Si-I, B_Si–Fᵢ complex, charge state 0, C1 symmetry, close to Cs by PBEsol at r2SCAN's lattice -> F–Si separation averaged over 2 neighbours of the defect's fluorine atom (64-site supercell, single-k-point sampling) 1.776 Å, B–Si separation averaged over 2 neighbours of the defect's boron atom (64-site supercell, single-k-point sampling) 2.039 Å